First-principles data

Calculations on the tetragonal Hf₄MoPd₃ (110) surface in P4/mmm (9.2 Å film) with DFT (r2SCAN) yield a surface energy of 1.83 J/m².
Calculations on the monoclinic ordered HgS₀.₆Se₀.₄ (100) surface in C2 (14.2 Å film) with WC (remark: doubtful: it includes the strain energy of another functional's geometry) yield a surface energy of 0.40 J/m².
Calculations on the orthorhombic Nb₅Te (010) surface in Cmmm (13.7 Å film) with hybrid DFT (HSE06) yield a density of states within about 0.2 eV of the Fermi level of 0.677 states/eV per atom.
Calculations on the tetragonal LaZn₃Si (100) surface in I4mm (8.3 Å film) with DFT (r2SCAN) yield a density of states within about 0.2 eV of the Fermi level of 0.588 states/eV per atom.
With r²SCAN+D3(BJ), we obtain for v_{Ti}⁰ in rhombohedral Zr₂Ti₂VN₅ in R3̄m (40-atom cell, from the pure elements) a formation energy of 3.53 eV.
Calculations on the D019 MoCo₃ (0001) surface (4.0 Å film) with DFT-PBEsol yield a mean distance to the nearest neighbour of 2.373 Å, a distance between the film's outermost nuclei of 1.941 Å and a shortest distance between two atoms of 2.373 Å.
Calculations on the (010) surface of BaAgBiTe3 in P21/m (4.5 Å film) with hybrid DFT (HSE06) yield a theoretical band gap of 1.93 eV.
Calculations on orthorhombic La₂Hf in Immm with LAK yield a density of states within about 0.4 eV of the Fermi level of 1.383 states/eV per atom.
With DFT (r2SCAN), we obtain for the rhombohedral Ba₆Sr₈Ni (112̄0) surface in R3̄ (11.3 Å film) a density of states within about 0.2 eV of the Fermi level of 1.305 states/eV per atom.
Calculations on the orthorhombic CsGaH₄ (100) surface in Pnma (14.8 Å film) with hybrid DFT (HSE06) (remark: doubtful: the cells may differ in a second way, such as a distortion that only some of them made, so their differences needn't come from the stated change) yield a surface energy of 0.12 J/m².
Calculations on Cᵢ⁰ in monoclinic Y₄GeBiSe₂ in P2/m (32-atom cell, from the pure elements) with hybrid DFT (HSE06) (remark: doubtful: it includes the strain energy of another functional's geometry) yield a formation energy of 2.40 eV.
Calculations on tetragonal CaNi₄Si₂ in I4/mcm with DFT-PBEsol yield a density of states within about 0.4 eV of the Fermi level of 0.605 states/eV per atom, a shear modulus (Hill average) of 46.30 GPa, a Young's modulus (Hill average) of 126.4 GPa, an elastic constant C11 of 229.5 GPa, an elastic constant C12 of 90.76 GPa and an elastic constant C13 of 121.8 GPa.